Simulation summary

[r2SCAN] K2Na3TlO4 (space group Pnnm): computed minimum direct energy gap = 1.83 eV